Computed values

Compound  Case  Functional  Remark  Solute binding energy relative to a substitutional site in bulk CoSi2, negative if bound [eV]
P substituting for Si at the Σ9 (221)[1-10] symmetric tilt grain boundary in fluorite CoSi2  substituting on the most compressed Si site, one solute atom per 1.27 nm²  r2SCAN  not checked against measurements  -0.28